Simulation summary

Ta2NbWAg2 (Cmmm) | DFT-PBEsol | average DOS within approximately ±0.2 eV of the Fermi level: 0.578 states/eV per atom | G_VRH: 46.08 GPa | Young's modulus E in the Hill approximation: 127.6 GPa | isotropically averaged Drude plasma energy: 3.513 eV | ⟨ρλ⟩ (orientational average): 16.62 10⁻¹⁶ Ω m² | VRH Poisson's ratio: 0.385
NbMo₃ (P4₂/mmc) | HSEsol+SOC | average DOS within approximately ±0.2 eV of the Fermi level: 0.558 states/eV per atom
Cu4Si (I4/m), +0.75% uniaxial strain along [001] | DFT (r2SCAN) | average DOS within approximately ±0.2 eV of the Fermi level: 0.248 states/eV per atom | energy relative to the unstrained structure: 0.232 meV/atom | stress along the uniaxial loading direction (positive for tension): 0.802 GPa
GeSb₂Se₂Te₂ (R-3m), ε_biax = -2% in the (10-10) plane | DFT (LDA) | average DOS within approximately ±0.2 eV of the Fermi level: 0.187 states/eV per atom | energy relative to the unstrained structure: 6.468 meV/atom | mean biaxial stress (tension positive): -1.700 GPa
HfZr₂Ru₃ (P4/mmm), -1.5% [001] uniaxial strain | DFT (r2SCAN) | average DOS within approximately ±0.2 eV of the Fermi level: 0.247 states/eV per atom | energy relative to the unstrained structure: 4.247 meV/atom | stress along the uniaxial loading direction (positive for tension): -5.261 GPa
BaAuIn₃ (I4mm), ε_biax = +2% in the (110) plane | DFT (r2SCAN) | average DOS within approximately ±0.2 eV of the Fermi level: 0.382 states/eV per atom | energy relative to the unstrained structure: 5.564 meV/atom | mean biaxial stress (tension positive): 1.535 GPa
CoB (P-6m2) | DFT (LDA) | average DOS within approximately ±0.2 eV of the Fermi level: 0.393 states/eV per atom | mean Fermi velocity ⟨v_F⟩: 2.321 10⁵ m/s
Fe2Si (P-3m1), +1% biaxial strain in the (0001) plane, other dimensions held | PBEsol+SOC | average DOS within approximately ±0.2 eV of the Fermi level: 0.603 states/eV per atom | largest single-site spin moment (m_max): 2.538 μB | magnitude of the largest atomic orbital magnetic moment: 0.045 μB
LaAl (Pm-3m), keeping the YAl lattice | HSEsol | average DOS within approximately ±0.2 eV of the Fermi level: 0.279 states/eV per atom | mean Fermi velocity ⟨v_F⟩: 5.242 10⁵ m/s
Ni2AlSi (Fm-3m) | DFT (LDA) | average DOS within approximately ±0.2 eV of the Fermi level: 0.289 states/eV per atom | mean Fermi velocity ⟨v_F⟩: 8.131 10⁵ m/s
Y₂C electride | DFT-PBEsol | average DOS within approximately ±0.2 eV of the Fermi level: 0.921 states/eV per atom | mean Fermi velocity ⟨v_F⟩: 2.246 10⁵ m/s
W2MoPt (P4/mmm) | SOGGA | average DOS within approximately ±0.2 eV of the Fermi level: 0.777 states/eV per atom | isotropically averaged Drude plasma energy: 7.509 eV | Drude plasma frequency for light polarized in the basal plane: 7.619 eV | Drude plasma frequency for light polarized along c: 7.284 eV | ⟨ρλ⟩ (orientational average): 5.918 10⁻¹⁶ Ω m² | ρ_0λ within the basal plane: 5.724 10⁻¹⁶ Ω m²
LaAu₅ (F-43m) | hybrid DFT (HSE06) | average DOS within approximately ±0.2 eV of the Fermi level: 0.456 states/eV per atom
TaNbAu (P4/nmm) | SG4 | average DOS within approximately ±0.2 eV of the Fermi level: 0.704 states/eV per atom
Tl₂Au₂Se₃S (Amm2) | DFT-PBEsol | average DOS within approximately ±0.2 eV of the Fermi level: 0.116 states/eV per atom
La₂CaAl (P4mm) | vdW-DF-C09 (remark: doubtful) | average DOS within approximately ±0.2 eV of the Fermi level: 1.055 states/eV per atom